DFT results

| Crystal | Space group | System | Theory | Remark | d_min(Br–Al), q = +2 [Å] | Br off-site displacement, q = +2 [Å] | d_min(Br–Al), q = +1 [Å] | Br off-site displacement, q = +1 [Å] | d_min(Br–Al), q = 0 [Å] | Br off-site displacement, q = 0 [Å] |
|---|---|---|---|---|---|---|---|---|---|---|
| ordered Ga0.5Al0.5Sb | P-4m2 | Br substituting for Sb, ordered alloy | DFT-HSE06 | - | 2.61 | 0.23 | 2.58 | 0.53 | 2.50 | 1.09 |
| ordered In0.25Al0.75P | P-43m | Br substituting for P, ordered alloy | DD-RSH-CAM | this charge state isn't settled | 2.70 | 0.01 | 2.65 | 0.00 | 2.44 | 0.94 |